NaCu6Rh9O18 [C2/m]
functional: DFT-r2SCAN
elongation ratio of the Wulff shape: 1.02
degree of flatness of the equilibrium particle shape: 3.48
percentage of total facet area from the dominant form in the equilibrium morphology: 64 %
area-averaged γ of the equilibrium crystal shape (ECS): 0.63 J/m²
energy of formation of a 5 nm nanocrystal: -0.788 eV per atom
equilibrium morphology sphericity: 0.69